First-principles data

* Li5Pt (space group P4/mmm, no. 123): HSEsol B0 23 GPa
* HfPt2Ag (space group I4/mmm, no. 139): PBEsol B0 214 GPa
* Mg3Sc2O6 (space group R3m, no. 160): PBEsol B0 140 GPa
* Ba2CaRuSe6 (space group I4/m, no. 87): r²SCAN B0 54 GPa